| Compound | Symmetry | Method | Average volume per atom [Å3/atom] |
|---|---|---|---|
| LiSi₂N₃ | P3₁ | r2SCAN meta-GGA | 9.6 |